Simulation summary

the second transition state in the aqueous cleavage of the Si-Si bond of SiH(OSiH3)(SiH3)-SiH3 (a cluster model of silicon's native oxide) by HF2⁻ (3 further explicit waters, etchant at 1 mol/L, associative path; at this point: Si-Si breaks) was studied in B3LYP-D4/C-PCM, where its Si-Si distance (bond to the leaving group) equals 3.785 Å and its magnitude of the imaginary frequency equals 53 cm-1. Within B3LYP-D4/C-PCM, the fourth transition state in the aqueous cleavage of the Si-Si bond of SiH(OSiH3)(SiH3)-SiH3 (a cluster model of silicon's native oxide) by F⁻ (3 further explicit waters, etchant at 1 mol/L, associative path; at this point: H transfer) is found to have a Si-Si distance (bond to the leaving group) of 4.210 Å and a magnitude of the imaginary frequency of 983 cm-1. the first transition state in the aqueous cleavage of the Si-Si bond of SiH-Si under the dimer of a nine-atom cage cut from Si(100) and capped with H (a cluster model of silicon) by water (3 further explicit waters, in pure water, direct path with no adduct; at this point: Si-O forms, Si-Si breaks and 2 H transfers) was studied in B3LYP-D4/C-PCM, where its Si-Si distance (bond to the leaving group) equals 3.257 Å, its magnitude of the imaginary frequency equals 38 cm-1, its Si-O distance (forming bond) equals 1.738 Å and its angle between the forming bond and the bond to the leaving group equals 172 degrees. Within B3LYP-D4/C-PCM, the intermediate in the aqueous oxidation of the Si-Si bond of Si(SiH3)2(OH)-SiH3 (a cluster model of silicon) by H2O2 (1 further explicit water, etchant at 1 mol/L, multistep oxidation; at this point: adduct) is found to have a Si-Si distance (bond to the leaving group) of 2.380 Å. Within B3LYP-D4/C-PCM, the second transition state in the aqueous oxidation of the Si-Si bond of Si(OH)3-SiH3 (a cluster model of silicon) by H2O2 (4 further explicit waters, etchant at 1 mol/L, multistep oxidation; at this point: Si-O forms, Si-Si breaks, O-O breaks and 2 H transfers) is found to have a Si-Si distance (bond to the leaving group) of 2.460 Å and a magnitude of the imaginary frequency of 437 cm-1. the first transition state in the aqueous cleavage of the Si-Si bond of SiH2(OH)-Si(SiH3)3 (a cluster model of silicon) by F⁻ (3 further explicit waters, etchant at 1 mol/L, associative path; at this point: Si-F forms) was studied in B3LYP-D4/C-PCM, where its Si-Si distance (bond to the leaving group) equals 2.348 Å, its magnitude of the imaginary frequency equals 101 cm-1, its Si-F distance (forming bond) equals 2.162 Å and its angle between the forming bond and the bond to the leaving group equals 82 degrees. the third transition state in the aqueous cleavage of the Si-Si bond of Si(SiH3)(OH)2-SiH3 (a cluster model of silicon) by NH3 (3 further explicit waters, etchant at 1 mol/L, associative path; at this point: H transfer) was studied in B3LYP-D4/C-PCM, where its Si-Si distance (bond to the leaving group) equals 4.200 Å and its magnitude of the imaginary frequency equals 770 cm-1. Within B3LYP-D4/C-PCM, the second intermediate in the aqueous cleavage of the Si-Si bond of Si(SiH3)(OH)2-SiH3 (a cluster model of silicon) by OH⁻ with N(CH3)4⁺ (3 further explicit waters, etchant at 1 mol/L, its parts already together, associative path; at this point: with the bond broken and a new group on the center) is found to have a Si-Si distance (bond to the leaving group) of 4.155 Å. the third transition state in the aqueous cleavage of the Si-Si bond of SiF2-Si on an edge of a ten-atom cage cut from silicon and capped with H, as on a (100) face (a cluster model of silicon) by HF2⁻ (3 further explicit waters, etchant at 1 mol/L, associative path; at this point: H transfer) was studied in B3LYP-D4/C-PCM, where its Si-Si distance (bond to the leaving group) equals 3.880 Å and its magnitude of the imaginary frequency equals 956 cm-1. the first transition state in the aqueous cleavage of the Si-Si bond of Si(OH)3-SiH3 (a cluster model of silicon) by OH⁻ (2 further explicit waters, etchant at 1 mol/L, associative path; at this point: Si-O forms and H transfer) was studied in B3LYP-D4/C-PCM, where its Si-Si distance (bond to the leaving group) equals 2.335 Å, its magnitude of the imaginary frequency equals 170 cm-1, its Si-O distance (forming bond) equals 2.358 Å and its angle between the forming bond and the bond to the leaving group equals 78 degrees. Within B3LYP-D4/C-PCM, the intermediate in the aqueous cleavage of the Si-Si bond of Si(SiH3)2(OH)-SiH3 (a cluster model of silicon) by HF with HCl (3 further explicit waters, etchant at 1 mol/L, its parts already together, associative path; at this point: adduct) is found to have a Si-Si distance (bond to the leaving group) of 2.449 Å, a Si-F distance (new bond) of 1.844 Å and an angle between the new bond and the bond to the leaving group of 175 degrees. the first intermediate in the aqueous cleavage of the Si-Si bond of Si(OSiH3)3-SiH3 (a cluster model of silicon under its native oxide) by HF2⁻ (3 further explicit waters, etchant at 1 mol/L, associative path; at this point: adduct) was studied in B3LYP-D4/C-PCM, where its Si-Si distance (bond to the leaving group) equals 2.348 Å, its Si-F distance (new bond) equals 1.802 Å and its angle between the new bond and the bond to the leaving group equals 85 degrees. Within ωB97X-D3(BJ), the gas-phase silylation reaction SiH3N(CH3)2 + SiH2Cl2 → CH3N(CH3)SiH2SiHCl2 + H2 is found to have a Si-Si distance (new bond in the first product) of 2.33 Å, a Si-Si Mayer bond order (new bond in the first product) of 0.90, a Hirshfeld charge on the Si at the reaction site in the first product of 0.27 e, a H-H distance (new bond in the second product) of 0.76 Å and a H-H Mayer bond order (new bond in the second product) of 1.00. the second transition state in the aqueous oxidation of the Si-Si bond of SiH2(OH)-SiH2OH (a cluster model of silicon) by H2O2 (3 further explicit waters, etchant at 1 mol/L, multistep oxidation; at this point: 2 H transfers) was studied in B3LYP-D4/C-PCM, where its Si-Si distance (bond to the leaving group) equals 2.364 Å and its magnitude of the imaginary frequency equals 613 cm-1. the second transition state in the aqueous cleavage of the Si-Si bond of Si(OH)3-SiH3 (a cluster model of silicon) by HF2⁻ (1 further explicit water, etchant at 1 mol/L, associative path; at this point: Si-Si breaks and 3 H transfers) was studied in B3LYP-D4/C-PCM, where its Si-Si distance (bond to the leaving group) equals 3.319 Å and its magnitude of the imaginary frequency equals 66 cm-1. Within B3LYP-D4/C-PCM, the first intermediate in the aqueous cleavage of the Si-Si bond of Si(SiH3)(SnH3)(OH)-SiH3 (a cluster model of SiGeSn) by F⁻ (3 further explicit waters, etchant at 1 mol/L, associative path; at this point: adduct) is found to have a Si-Si distance (bond to the leaving group) of 2.341 Å, a Si-F distance (new bond) of 1.780 Å and an angle between the new bond and the bond to the leaving group of 96 degrees.